First-principles data

Compound & Space group & Theory & Result \\
\hline
Rh2GeP & P21/c & DFT-r2SCAN & mean Bader charge (Rh) -0.21 e; mean Bader charge (Ge) 0.44 e; mean Bader charge (P) -0.02 e \\
YbAuIn2 & Cmcm & DFT-r2SCAN & mean Bader charge (Yb) 1.38 e; mean Bader charge (Au) -1.38 e; mean Bader charge (In) 0.00 e \\
C$_{13}$H$_{16}$N$_6$O & P$\bar{1}$ & r2SCAN+rVV10 & mean Bader charge (C) 0.48 e; mean Bader charge (H) 0.17 e; mean Bader charge (O) -1.19 e; mean Bader charge (N) -1.31 e \\
Eu-Ga compound EuGa$_2$ & Imma & DFT-r2SCAN & mean Bader charge (Eu) 1.19 e; mean Bader charge (Ga) -0.59 e \\
Fe3Pt4Ga & Pmmm & DFT-r2SCAN & mean Bader charge (Fe) 0.79 e; mean Bader charge (Pt) -0.79 e; mean Bader charge (Ga) 0.77 e \\
Sr3Al2Sn2 & Immm & DFT-r2SCAN & mean Bader charge (Sr) 1.35 e; mean Bader charge (Sn) -2.11 e \\
Sr$_2$Ta$_2$O$_5$N & P4/mmm & DFT-r2SCAN & mean Bader charge (Sr) 1.61 e; mean Bader charge (Ta) 2.73 e; mean Bader charge (O) -1.39 e; mean Bader charge (N) -1.73 e \\
Ir4CuB3 & Pmmm & DFT-r2SCAN & mean Bader charge (Ir) -0.30 e; mean Bader charge (Cu) 0.33 e; mean Bader charge (B) 0.29 e \\
ZrTe2Br5 & C2/m & r2SCAN+rVV10 & mean Bader charge (Zr) 2.25 e; mean Bader charge (Te) 0.34 e; mean Bader charge (Br) -0.59 e \\
Ca-Ag-Ga compound Ca$_2$Ag$_5$Ga$_3$ & Cmc2$_1$ & DFT-r2SCAN & mean Bader charge (Ca) 1.39 e; mean Bader charge (Ag) -0.50 e; mean Bader charge (Ga) -0.09 e \\
lutetium ruthenium oxide Lu$_3$RuO$_7$ & Amm2 & DFT-r2SCAN & mean Bader charge (Lu) 2.23 e; mean Bader charge (Ru) 2.16 e; mean Bader charge (O) -1.26 e \\
K$_2$Ni(CO$_3$)(PO$_4$) & P2$_1$/m & r2SCAN+U & mean Bader charge (K) 0.88 e; mean Bader charge (Ni) 1.50 e; mean Bader charge (C) 2.41 e; mean Bader charge (P) 3.85 e; mean Bader charge (O) -1.36 e \\
strontium gold telluride SrAu$_4$Te & F$\bar{4}$3m & DFT-r2SCAN & mean Bader charge (Sr) 1.48 e; mean Bader charge (Au) -0.27 e; mean Bader charge (Te) -0.38 e \\
La8GeSb3Te4 & R-3m & r2SCAN+rVV10 & mean Bader charge (La) 1.56 e; mean Bader charge (Ge) -1.94 e; mean Bader charge (Sb) -1.69 e; mean Bader charge (Te) -1.37 e \\
Zr-Ru compound Zr$_2$Ru & P4/mmm & DFT-r2SCAN & mean Bader charge (Zr) 0.82 e; mean Bader charge (Ru) -1.65 e \\
cesium rubidium thorium telluride Cs$_3$RbTh$_2$Te$_6$ & C2/m & r2SCAN+rVV10 & mean Bader charge (Cs) 0.77 e; mean Bader charge (Rb) 0.77 e; mean Bader charge (Th) 2.06 e; mean Bader charge (Te) -1.20 e \\
silver magnesium sulfide Ag$_6$MgS$_4$ & P4$_2$/nmc & DFT-r2SCAN & mean Bader charge (Ag) 0.37 e; mean Bader charge (Mg) 1.68 e; mean Bader charge (S) -0.97 e \\
mercury tantalum sulfide HgTaS$_2$ & R$\bar{3}$m & r2SCAN+rVV10 & mean Bader charge (Hg) 0.08 e; mean Bader charge (Ta) 1.93 e; mean Bader charge (S) -1.01 e \\
Sr6In2N & Fm-3m & DFT-r2SCAN & mean Bader charge (Sr) 1.20 e; mean Bader charge (In) -2.35 e; mean Bader charge (N) -2.02 e \\
β′-europium(III) molybdate & - & DFT-r2SCAN & mean Bader charge (Eu) 2.24 e; mean Bader charge (Mo) 2.75 e; mean Bader charge (O) -1.06 e \\
Ni2SbTe & P-3m1 & r2SCAN+rVV10 & mean Bader charge (Ni) -0.13 e; mean Bader charge (Sb) 0.34 e; mean Bader charge (Te) -0.07 e \\
hafnium titanium aluminum nitride Hf$_2$Ti$_4$Al$_3$N$_3$ & C2/c & DFT-r2SCAN & mean Bader charge (Hf) 1.48 e; mean Bader charge (Ti) 1.36 e; mean Bader charge (Al) -0.89 e; mean Bader charge (N) -1.91 e \\
Y-Mg-Fe compound Y$_5$Mg$_2$Fe$_2$ & Cmce & DFT-r2SCAN & mean Bader charge (Y) 1.14 e; mean Bader charge (Mg) -0.89 e; mean Bader charge (Fe) -1.96 e \\
yttrium palladium phosphide YPdP & P6$_3$/mmc & DFT-r2SCAN & mean Bader charge (Y) 1.84 e; mean Bader charge (Pd) -0.76 e; mean Bader charge (P) -1.07 e \\
Nb3WTe7Se & R3m & r2SCAN+rVV10 & mean Bader charge (Nb) 1.18 e; mean Bader charge (W) 1.00 e; mean Bader charge (Te) -0.56 e; mean Bader charge (Se) -0.65 e \\
V-Mo compound V$_6$Mo & R$\bar{3}$ & DFT-r2SCAN & mean Bader charge (V) 0.14 e; mean Bader charge (Mo) -0.85 e \\
Sc2MgGeC & P4/mmm & DFT-r2SCAN & mean Bader charge (Sc) 1.61 e; mean Bader charge (Mg) 1.61 e; mean Bader charge (Ge) -2.27 e; mean Bader charge (C) -2.57 e \\
strontium yttrium chromium oxide Sr$_3$YCrO$_6$ & R$\bar{3}$c & r2SCAN+U & mean Bader charge (Sr) 1.58 e; mean Bader charge (Y) 2.10 e; mean Bader charge (Cr) 1.77 e; mean Bader charge (O) -1.43 e \\
Sn$_3$GeTe$_4$ & R3m & r2SCAN+rVV10 & mean Bader charge (Sn) 0.68 e; mean Bader charge (Ge) 0.41 e; mean Bader charge (Te) -0.61 e \\
thallium manganese fluoride Tl$_2$Mn$_3$F$_8$ & C2/m & r2SCAN+U & mean Bader charge (Tl) 0.88 e; mean Bader charge (Mn) 1.64 e; mean Bader charge (F) -0.84 e \\
Ba-Au-In compound BaAuIn$_5$ & P4/mmm & DFT-r2SCAN & mean Bader charge (Ba) 1.05 e; mean Bader charge (Au) -1.10 e; mean Bader charge (In) 0.01 e \\
cesium thallium indium bromide Cs$_2$Tl$_3$InBr$_6$ & C2/m & r2SCAN+rVV10 & mean Bader charge (Cs) 0.83 e; mean Bader charge (Tl) 0.67 e; mean Bader charge (In) 0.72 e; mean Bader charge (Br) -0.73 e \\